Calculated properties

* Y2RhIr3Si4 (P-4m2): r²SCAN shear modulus 111 GPa, tensile modulus 276 GPa, Poisson coefficient 0.25, D_calc 9.85 g/cm^3, bulk modulus 181 GPa, universal anisotropy index A^U 0.16
* RbPtAtO6 (P312): r²SCAN VB1–VB2 splitting 0.02 eV
* Bi2NiGeO6 (R3): r2SCAN+U pressure derivative of the band gap 7.7 meV/GPa, calculated derivative of the band gap with respect to ln V -0.89 eV, calculated rate of change of the minimum vertical gap with the natural logarithm of volume -1.03 eV, log-log slope of magnetic moment versus volume -0.03, bulk modulus 116 GPa
* Rb3PrTm2Se6 (C2/m): r2SCAN+rVV10 (remark: 4f levels left out) calculated E_gap 2.23 eV
* NiPSe (Pmn2_1): r²SCAN electronic density of states at the Fermi level N(E_F) 0.60 per eV per atom
* La2ZnSi3 (Fmmm): r²SCAN V_zz(Zn) 0.36 ×10²¹ V/m², asymmetry parameter of the electric field gradient at Zn 0.43, magnitude of e²qQ/h at the Zn site 1.05 MHz, highest Zn NQR frequency 0.305 MHz
* Y3SnS2 (P-3m1): r²SCAN real part of the relative permittivity at 633 nm -2.3, imaginary permittivity ε″ at 633 nm 7.0
* Mg2Ni6C (Fm-3m): r²SCAN 400–700 nm absorption cross section per volume of a sphere in water in the small-particle limit 22 μm²/μm³, 700–1350 nm absorption cross section per volume of a sphere in water in the small-particle limit 4.3 μm²/μm³